{"formula": "hexagonal KVBr₃", "sg": "P6₃/mmc", "xc": "r2SCAN+U+rVV10", "computed band gap [eV]": 3.11}